Computed values

Calculations on Ti(CH₃CH(CH₃)O)4/Si₃H₈ thermal ALD of TiSi₂ on Si-terminated C49-TiSi₂(021) (a < c < b setting) (doses: 10 Pa for 2 s then 100 Pa for 10 s, with 5 s purges) with a mean-field microkinetic model on rev-vdW-DF2 (worse than guessing on published processes) (remark: this model missed its lab check; growth from the precursor alone may be false; the model has no sink for the precursor's carbon, so any that stays limits growth; no growth of TiSi2, with solid SiC favoured; that may be false, as this functional puts deposition too far uphill) yield a net Si GPC at 100 °C of 0.00 atoms/nm², a net Ti GPC at 100 °C of 0.00 atoms/nm², a net Si GPC at 200 °C of 0.00 atoms/nm², a net Ti GPC at 200 °C of 0.00 atoms/nm², a net Si GPC at 300 °C of 0.00 atoms/nm² and a net Ti GPC at 300 °C of 0.00 atoms/nm².